At the r2SCAN level, orthorhombic P1 S4 Sc6 (space group Cmcm) shows a plasma frequency of 2.26 eV, an RMS Fermi velocity of 2.70 ×10⁵ m/s, a ρ·λ of 27.6 ×10⁻¹⁶ Ω m², a lowest free-carrier plasma energy of 2.10 eV, a plasma frequency along the direction where it is highest of 2.37 eV and a ρ × λ (best axis) of 25.0 ×10⁻¹⁶ Ω m². According to r2SCAN, monoclinic P1 Pd1 Sn1 (space group P21/c) has a plasma frequency of 2.06 eV, an RMS Fermi velocity of 4.69 ×10⁵ m/s, a ρ·λ of 59.6 ×10⁻¹⁶ Ω m², a lowest free-carrier plasma energy of 1.41 eV, a plasma frequency along the direction where it is highest of 2.84 eV and a ρ × λ (best axis) of 32.8 ×10⁻¹⁶ Ω m². At the r2SCAN level, orthorhombic Ca1 Pt6 Sc5 (space group Cmmm) shows a plasma frequency of 6.13 eV, an RMS Fermi velocity of 7.21 ×10⁵ m/s, a ρ·λ of 9.74 ×10⁻¹⁶ Ω m², a lowest free-carrier plasma energy of 5.86 eV, a plasma frequency along the direction where it is highest of 6.30 eV and a ρ × λ (best axis) of 9.06 ×10⁻¹⁶ Ω m². According to r2SCAN, monoclinic In1 Pd6 Zn3 (space group P21/m) has a plasma frequency of 5.35 eV, an RMS Fermi velocity of 7.86 ×10⁵ m/s, a ρ·λ of 14.0 ×10⁻¹⁶ Ω m², a lowest free-carrier plasma energy of 4.76 eV, a plasma frequency along the direction where it is highest of 6.08 eV and a ρ × λ (best axis) of 11.0 ×10⁻¹⁶ Ω m². At the r2SCAN level, Sc4Mg3Fe (space group P4/mmm) shows a plasma frequency of 3.28 eV, an RMS Fermi velocity of 3.64 ×10⁵ m/s, a ρ·λ of 18.7 ×10⁻¹⁶ Ω m², a lowest free-carrier plasma energy of 1.02 eV, a plasma frequency along the direction where it is highest of 3.95 eV and a ρ × λ (best axis) of 13.2 ×10⁻¹⁶ Ω m². At the r2SCAN level, tetragonal Mg1 Rh5 Sc4 (space group P4/mmm) shows a plasma frequency of 4.34 eV, an RMS Fermi velocity of 6.66 ×10⁵ m/s, a ρ·λ of 19.1 ×10⁻¹⁶ Ω m², a lowest free-carrier plasma energy of 4.18 eV, a plasma frequency along the direction where it is highest of 4.64 eV and a ρ × λ (best axis) of 16.7 ×10⁻¹⁶ Ω m². According to r2SCAN, tetragonal As3 Cu1 Ti2 (space group P-4m2) has a plasma frequency of 4.07 eV, an RMS Fermi velocity of 4.51 ×10⁵ m/s, a ρ·λ of 15.4 ×10⁻¹⁶ Ω m², a lowest free-carrier plasma energy of 2.47 eV, a plasma frequency along the direction where it is highest of 4.67 eV and a ρ × λ (best axis) of 12.9 ×10⁻¹⁶ Ω m². At the r2SCAN level, hexagonal Ge1 In2 La6 (space group P-62m) shows a plasma frequency of 1.80 eV, an RMS Fermi velocity of 2.41 ×10⁵ m/s, a ρ·λ of 39.6 ×10⁻¹⁶ Ω m², a lowest free-carrier plasma energy of 1.54 eV, a plasma frequency along the direction where it is highest of 2.23 eV and a ρ × λ (best axis) of 26.0 ×10⁻¹⁶ Ω m². According to r2SCAN+rVV10, rhombohedral Bi4 La8 Sn1 Te3 (space group R-3m) has a plasma frequency of 2.80 eV, an RMS Fermi velocity of 5.79 ×10⁵ m/s, a ρ·λ of 36.4 ×10⁻¹⁶ Ω m², a lowest free-carrier plasma energy of 2.79 eV, a plasma frequency along the direction where it is highest of 2.80 eV and a ρ × λ (best axis) of 36.4 ×10⁻¹⁶ Ω m². According to r2SCAN, rhombohedral Ga1 Mn2 Pd4 Sb1 (space group R-3m) has a plasma frequency of 4.77 eV, an RMS Fermi velocity of 5.92 ×10⁵ m/s, a ρ·λ of 14.0 ×10⁻¹⁶ Ω m², a lowest free-carrier plasma energy of 3.73 eV, a plasma frequency along the direction where it is highest of 5.21 eV and a ρ × λ (best axis) of 12.2 ×10⁻¹⁶ Ω m². At the r2SCAN level, HfIr2Si2 (space group P4/nmm) shows a plasma frequency of 3.94 eV, an RMS Fermi velocity of 4.38 ×10⁵ m/s, a ρ·λ of 16.1 ×10⁻¹⁶ Ω m², a lowest free-carrier plasma energy of 3.08 eV, a plasma frequency along the direction where it is highest of 4.31 eV and a ρ × λ (best axis) of 14.1 ×10⁻¹⁶ Ω m². At the r2SCAN level, orthorhombic Yb3 Zn11 (space group Immm) shows a plasma frequency of 3.79 eV, an RMS Fermi velocity of 4.09 ×10⁵ m/s, a ρ·λ of 15.3 ×10⁻¹⁶ Ω m², a lowest free-carrier plasma energy of 3.41 eV, a plasma frequency along the direction where it is highest of 4.29 eV and a ρ × λ (best axis) of 12.1 ×10⁻¹⁶ Ω m².